* BN, neutral B vacancy (V_{B}) in a sheet, +1.6% in-plane biaxial strain, 32-atom supercell: PBE0@PBE theoretical largest energy gap near the Fermi level 2.952 eV, theoretical energy gap between occupied and unoccupied states 0.788 eV, net μ_spin per cell 3 μ_B, largest local magnetic moment (spin contribution) 0.295 μ_B
* BaSrTi2O6 (P4mm), Zr dopant on a Ti site (Zr_{Ti}) (6-fold site), 1/6 substitution: optB88-vdW theoretical largest energy gap near the Fermi level 1.844 eV, theoretical energy gap between occupied and unoccupied states 1.844 eV [experiment: Ba0.5Sr0.5TiO3 (alloy, Pm-3m): optical gap = 3.2 eV (film, spin-coated at 8000 rpm on Si(100), annealed 850 C, reflectance Tauc plot)]
* MgZn4O5 (R3m): optB88-vdW theoretical largest energy gap near the Fermi level 1.011 eV, theoretical energy gap between occupied and unoccupied states 1.011 eV [experiment: Zn0.8Mg0.2O (alloy, wurtzite, P63mc): optical gap = 3.75 eV (film, 300 K, nominal composition, Mg fraction 0.1725 by EDX, Tauc plot of absorption)]
* Mg7S6Se (Imm2), Sb dopant on a S site (Sb_{S}) (site 2 of 3), 8.33% Sb substitution: r2SCAN meta-GGA theoretical largest energy gap near the Fermi level 1.539 eV, theoretical energy gap between occupied and unoccupied states 0.303 eV
* WMoS2Te2 (P3m1), neutral Mo-on-Te antisite defect (Mo_{Te}) (next to 3 Mo), 24-atom supercell: HSE06@PBE theoretical largest energy gap near the Fermi level 0.474 eV, theoretical energy gap between occupied and unoccupied states 0.474 eV, net μ_spin per cell 2 μ_B, largest local magnetic moment (spin contribution) 1.222 μ_B
* Pb3ZrTi2O9 (Pmm2): r2SCAN meta-GGA theoretical largest energy gap near the Fermi level 2.403 eV, theoretical energy gap between occupied and unoccupied states 2.403 eV
* Li2PbHfSe4 (Pmm2), Bi dopant on a Pb site (Bi_{Pb}), 1/4 substitution: DFT (PBEsol) theoretical largest energy gap near the Fermi level 0.503 eV, theoretical energy gap between occupied and unoccupied states 0.000 eV
* Zn6SSe4Te (P3m1): PBE+D3(BJ) theoretical largest energy gap near the Fermi level 0.615 eV, theoretical energy gap between occupied and unoccupied states 0.615 eV
* CsBrF4 (C2/m), Se substituting for Br (site 2 of 2), 1 in 4: HSE06@PBE (remark: doubtful) theoretical largest energy gap near the Fermi level 2.644 eV
* In4TeSe2S (P3m1), neutral Se-on-Te antisite defect (Se_{Te}) (site 2 of 2), 48-atom supercell: HSE06@PBE theoretical largest energy gap near the Fermi level 0.729 eV, theoretical energy gap between occupied and unoccupied states 0.729 eV
* TiO2(B), N dopant on an O site (N_{O}) (site 3 of 4), 12.5% N substitution: HSE06 hybrid DFT (remark: doubtful) theoretical largest energy gap near the Fermi level 1.819 eV [experiment: TiO2 (TiO2 (B), C2/m): band gap = 3.0 eV (n-type)]
* SnZnS2 (R-3m), As dopant on a S site (As_{S}) (next to 3 Zn), 1/16 substitution: rev-vdW-DF2 theoretical largest energy gap near the Fermi level 0.651 eV, theoretical energy gap between occupied and unoccupied states 0.000 eV
* RbAlHf2S5O (Cm): PBE0@PBE theoretical largest energy gap near the Fermi level 2.666 eV, theoretical energy gap between occupied and unoccupied states 2.666 eV
* In2Ga2S3Se (P3m1), neutral Ga-on-In antisite defect (Ga_{In}) (next to 1 In and 3 Se), 32-atom supercell at +1.5% (0001) epitaxial strain: HSE06@PBE theoretical largest energy gap near the Fermi level 1.307 eV, theoretical energy gap between occupied and unoccupied states 1.307 eV
* Sn2HfGeN4 (Cm), V substituting for Ge, 1 in 4: DFT (PBE) theoretical largest energy gap near the Fermi level 1.024 eV, theoretical energy gap between occupied and unoccupied states 0.000 eV
* H2Al2SO3, neutral Al vacancy (V_{Al}) (4-fold site) in a sheet, 32-atom supercell: HSE06@PBE theoretical largest energy gap near the Fermi level 3.253 eV, theoretical energy gap between occupied and unoccupied states 1.003 eV, net μ_spin per cell 1 μ_B, largest local magnetic moment (spin contribution) 0.188 μ_B
* SnGe4SiN8 (C2/m): PBE0 theoretical largest energy gap near the Fermi level 3.562 eV, theoretical energy gap between occupied and unoccupied states 3.562 eV
* CdZn5S3Se3 (P3m1): HSE06@PBE theoretical largest energy gap near the Fermi level 1.712 eV, theoretical energy gap between occupied and unoccupied states 1.712 eV
* Ta2Se5 (Pbam): HSE06 hybrid DFT theoretical largest energy gap near the Fermi level 0.564 eV, theoretical energy gap between occupied and unoccupied states 0.564 eV
* In2GaAlO6 (Cm): HSE06@PBE theoretical largest energy gap near the Fermi level 3.333 eV, theoretical energy gap between occupied and unoccupied states 3.333 eV
* MgZnO2 (R3m), Ga dopant on a Zn site (Ga_{Zn}), +3% biaxial strain in the (0001) plane (cubic {111}), 1 in 7 substituted: mBJ theoretical largest energy gap near the Fermi level 3.056 eV, theoretical energy gap between occupied and unoccupied states 0.000 eV [experiment: Mg0.5Zn0.5O (alloy): band gap = 4.5 eV (film, metastable solid solution)]
* ScInGa2O6 (R3): optB88-vdW theoretical largest energy gap near the Fermi level 2.501 eV, theoretical energy gap between occupied and unoccupied states 2.501 eV
* GeSe, freestanding sheet: HSE06@PBE theoretical largest energy gap near the Fermi level 1.634 eV, theoretical energy gap between occupied and unoccupied states 1.634 eV
* Si5C3Ge2 (C2), neutral C-on-Ge antisite defect (C_{Ge}), 30-atom supercell: DFT (PBEsol) theoretical largest energy gap near the Fermi level 0.442 eV, theoretical energy gap between occupied and unoccupied states 0.442 eV